Q: What does r²SCAN+rVV10 give for the etch step (*N)2SiF2 + CH3F(g) → (*N)SiF3 + *N(CH3) (CH3F breaking the Si-N back bond; once the site has reacted with 1 HF) on amorphous Si₃N₄ with 4.3 × 10¹⁴ F/cm² and 4.3 × 10¹⁴ NH/cm² (central Si with r(Si–F) = 1.58, 1.58 Å and r(Si–N) = 1.72, 1.74 Å before reaction, scissile bond 1.72 Å, A_cell = 1.16 nm²) (remark: one patch of a glass that a learned potential made; one site of one small amorphous model; the surface is metastable, as it has a lower form)?
A: The Hirshfeld charge of the reacting Si atom (at the transition state) is 0.52 e, the Hirshfeld charge of the reacting C atom (at the transition state) is 0.08 e and the Hirshfeld charge of the reacting F atom (at the transition state) is -0.17 e.